Task: estimate the GGA-PBEsol result for a random distribution of Ga on the Si sublattice of nickel monosilicide (NiSi) (Pnma, no. 62) (3.1 defects per 100 lattice sites, i.e. 6% of the Si sublattice).
Answer: typical distance from Ga to the nearest Ga 4.55 Å, typical distance from Ga to the nearest Si 2.69 Å, typical distance from Ga to the nearest Ni 2.34 Å, typical distance from Si to the nearest Si 2.64 Å, typical distance from Si to the nearest Ni 2.27 Å and typical distance from Ni to the nearest Ni 2.64 Å